First-principles data

At the PBEsol+DMFT at 600 K level, BeMnO2 [Pca21] shows a magnetic ions' share of the states at the poorer edge of the gap by DMFT, taken as 0 if there is no gap or a wide band sets it of 0.00 %. According to r²SCAN+U, the (0001) surface of hexagonal ScFeO3 [P6_3/mmc, hexagonal] (remark: may be polar) has a surface energy of 1.49 J/m².